Within DFT-PBEsol, Mg2Cd2HgS5 in R3m, No. 160 is found to have an atomic volume of 24 Å3/atom.

Within DFT-PBE, Ge5SiN8 in Pm, No. 6 (at a pressure of 10 GPa) is found to have a longest Ge–neighbour distance in the first coordination sphere of 1.868 Å and a relative volume variation of -4.859 %.

Within DFT-PBEsol, epsilon-titanium hydride ((110) biaxial strain, ε = +1%) (remark: without LO-TO splitting) is found to have a top zone-centre optical mode of 1363 cm⁻¹.

Within DFT-PBEsol, BaGa2ZrO6 in P4/mmm, No. 123 is found to have a lowest optical phonon frequency at Γ (imaginary shown as negative) of -279.2 cm⁻¹.

Within PET-OMat-S (machine-learned potential), Al4AsSb3 in Cmmm (at 2 GPa) is found to have an atomic volume of 21 Å3/atom.

Hf2ZrS6 in R-3 (-1% biaxial strain in the (0001) plane) was studied in vdW-DF-cx, where its lowest optical phonon frequency at Γ (imaginary shown as negative) equals 55.17 cm⁻¹.

Within PET-MAD-S 1.6 (machine-learned potential), Hf2Mo2CN3 in P-6m2, No. 187 (remark: without LO-TO splitting) is found to have a top zone-centre optical mode of 571 cm⁻¹.

InSc4N5 in I4/m was studied in r2SCAN+D3(BJ)-ATM, where its c13 equals 124.6 GPa, its c33 equals 386.1 GPa and its c44 equals 165.9 GPa.

yttrium nickel borocarbide in I4/mmm, No. 139 was studied in DFT-PBE, where its atomic volume equals 11 Å3/atom.

Within DFT-PBE, Sr2MnVO6 in P4/mmm, No. 123 (at a pressure of 4 GPa) (remark: doubtful) is found to have a maximum site-projected spin moment of 2.395 μB.

Mg3GeO4 in Cm was studied in r2SCAN+rVV10, where its atomic volume equals 11 Å3/atom.

Within GFN1-xTB (tight binding), InB5N6 in Amm2 (remark: doubtful: it relaxed to a cell whose proportions differ from the given one's by over 8%) is found to have a hole effective mass (harmonic mean over directions) of 1.756 mₑ.